DFT results

Task: estimate the DFT-PBEsol result for cleavage through a sheet of P on Fe sites in the (100) plane of Fe [Im-3m] (3.22 P per nm² or 1 per 4 primitive cells of the plane, neutral cell, cut between atomic planes 1.39 Å apart, with P in the crystal before cleaving).
Answer: P Bader charge -0.59 e, minimum P-Fe distance 2.392 Å, atomic magnetic moment of phosphorus 0.02 Bohr magnetons and length increase ΔL perpendicular to the sheet -0.03 Å

Task: estimate the DFT-r2SCAN result for amorphous Ti42Si8N50 with one added P atom (inserted into the largest voids, then relaxed, average over sites) (remark: a learned potential made the glass).
Answer: Bader charge of P at the saddle point of the lowest-barrier hop -0.67 e, V_Bader(P) at the lowest-barrier saddle point 20.6 Å^3, local moment on the P atom at the top of the lowest migration barrier 0 Bohr magnetons and distance from P to its nearest atom at the easiest hop's saddle 2.04 Å